DFT results

We ran SCAN on MnGa (P213) (at 15 GPa) and found that its DOS near E_F (about ±0.2 eV) is 0.551 states/eV per atom, its DOS spin polarization near E_F is -45.70 % and its maximum local spin moment is 3.055 Bohr magnetons.
When tetragonal V6Zn2C (vanadium zinc carbide) (I4/mmm) is calculated with PET-OMat-S (machine-learned potential), the bulk modulus B is 176 GPa.
In experiments on Bi2Se2Te (R-3m), the formation enthalpy is -128 kJ/mol. We ran PET-OMAD-S+D3(BJ) (machine-learned potential) on orthorhombic Bi2Se2Te (Immm) (remark: doubtful: it relaxed to a cell whose proportions differ from the given one's by over 8%) and found that its E_f is -0.20 eV atom⁻¹.
We ran EV93 on orthorhombic SrCaMgP2 (strontium calcium magnesium phosphide) (Cmc21) and found that its CBM effective mass is 0.38 m_e.
When antifluorite lithia (under biaxial strain of +2.4% in the (110) plane) is calculated with PET-MAD-S 1.6+D3(BJ) (machine-learned potential), the E(ε) − E(0) is 6.060 meV per atom and the mean in-plane normal stress in the tension-positive convention is 5.022 GPa.
When In4BAs3Sb2 (R3m) is calculated with WC, the calculated electronic band gap is 0.00 eV.
When tetragonal CdBeZn2O4 (cadmium beryllium zinc oxide) (I-42m) is calculated with r2SCAN+rVV10, the E_f is -1.85 eV atom⁻¹.
When MgGa2SnN4 (Pmm2) is calculated with PBEsol+D3, the CBM effective mass is 0.12 m_e.
When L12 Pd3Ti (under biaxial strain of +1.5% in the (111) plane) is calculated with HISS, the calculated electronic band gap is 0.00 eV.
When Ga2Sb (P63/mmc) (+2.4% uniaxial strain along [0001]) is calculated with SCAN, the calculated electronic band gap is 0.00 eV.
When In3AlSbAs3 (Pmm2) (on the lattice of In3AlSbP3) is calculated with r2SCAN, the ⟨d_NN⟩ is 2.514 Å and the mean As-site bond distance (CN = 4) is 2.558 Å.
We ran r2SCAN on trigonal Pb2MgSSe2 (P-3m1) and found that its directionally averaged hole effective mass (harmonic mean) is 0.210 m_e.